DFT results

When a single Cl atom inserted into amorphous Ti42C17N41 (mean over cells, most stable site half filled in equilibrium with ideal Cl2 gas) is calculated with r2SCAN meta-GGA (remark: not checked against measurements; a site's energy may be too low, if the glass itself settled; a most stable site has a host atom moved to another place, and a lower one may have been missed; a learned potential made the glass), the log10 of the gas pressure in bar (25 °C) is -48.0, the log10 of the gas pressure in bar (100 °C) is -36.5 and the log10 of the gas pressure in bar (400 °C) is -16.4.
We ran RPBE on rescaled r2SCAN geometries on a single O atom inserted into amorphous Ti60Ni40 (mean over cells, most stable site half filled in equilibrium with ideal triplet O2 gas) (remark: not checked against measurements; a learned potential made the glass) and found that its log10 of the gas pressure in bar (25 °C) is -157.5, its log10 of the gas pressure in bar (100 °C) is -123.9 and its log10 of the gas pressure in bar (400 °C) is -64.6.
When a single N atom inserted into amorphous Ta50Si20N30 (mean over cells, most stable site half filled in equilibrium with ideal N2 gas) is calculated with RPBE on rescaled r2SCAN geometries (remark: not checked against measurements; the glass itself settled at a site, which makes this unsure; a learned potential made the glass), the log10 of the gas pressure in bar (25 °C) is -21.4, the log10 of the gas pressure in bar (100 °C) is -15.3 and the log10 of the gas pressure in bar (400 °C) is -4.4.
We ran PBEsol on rescaled r2SCAN geometries on a single O atom inserted into amorphous MoN (mean over cells, most stable site half filled in equilibrium with ideal triplet O2 gas) (remark: not checked against measurements; a most stable site has a host atom moved to another place, and a lower one may have been missed; a learned potential made the glass) and found that its log10 of the gas pressure in bar (25 °C) is -94.9.